{"compound": "orthorhombic Ca5Ge2As6", "space_group": "Pbam", "method": "DFT-r2SCAN", "electron mass (along c) [m_e]": 0.12, "electron mass (along a) [m_e]": 0.27, "electron mass (along b) [m_e]": 0.35}
{"compound": "Li2BaSbH", "space_group": "Cmcm", "method": "DFT-r2SCAN", "electron mass (along a) [m_e]": 0.26, "electron mass (along b) [m_e]": 0.58, "electron mass (along c) [m_e]": 0.79}
{"compound": "Cs2Rb3UO6", "space_group": "C2/m", "method": "DFT-r2SCAN", "electron mass (at 6° from a) [m_e]": 3.6, "electron mass (along b) [m_e]": 4.1, "electron mass (at 6° from the normal to the ab plane) [m_e]": 7.6}
{"compound": "LiInPaCl6", "space_group": "P-31c", "method": "r²SCAN+rVV10", "electron mass (in the ab plane) [m_e]": 29}
{"compound": "monoclinic CaFeSbO5", "space_group": "C2/c", "method": "r²SCAN+U", "electron mass (at 5° from c) [m_e]": 1.5, "electron mass (at 5° from the normal to the bc plane) [m_e]": 2.9, "electron mass (along b) [m_e]": 12}
{"compound": "triclinic Cu3Mn2O8", "space_group": "P-1", "method": "r²SCAN+U", "electron mass (at 12° from [011]) [m_e]": 2.2, "electron mass (at 12° from the normal to the bc plane) [m_e]": 5.5, "electron mass (at 15° from [01−1]) [m_e]": 9.9}
{"compound": "monoclinic Ga2Te3", "space_group": "Cc", "method": "r²SCAN+rVV10", "electron mass (at 33° from the normal to the bc plane) [m_e]": 0.18, "electron mass (at 33° from c) [m_e]": 0.35, "electron mass (along b) [m_e]": 0.61, "expt.": "Ga2Te3 (α, cubic, F-43m): electron mass = 0.39 m_e"}
{"compound": "TaMoS4", "space_group": "Cm", "method": "r²SCAN+rVV10", "electron mass (along c) [m_e]": 0.50, "electron mass (along b) [m_e]": 1.1, "electron mass (normal to the bc plane) [m_e]": 17}